We ran PBEsol on Zn2CdMgS4 (#8) and found that its volume is 21.3 Å³/atom.
We ran PET-MAD-S 1.6+D3(BJ) (machine-learned potential) on InGa2AlS6 (Cm) and found that its volume is 20.5 Å³/atom.
We ran PBEsol on KRb3H4 (Pm-3m) and found that its volume is 25.1 Å³/atom.
We ran LDA+SOC on Al2SSe (#187) and found that its volume is 22.4 Å³/atom.